Calculated properties

We ran r²SCAN on Y₁₀Pt₅Bi (space group Aea2, orthorhombic) and found that its shear modulus is 22 GPa and its Young's modulus is 59 GPa.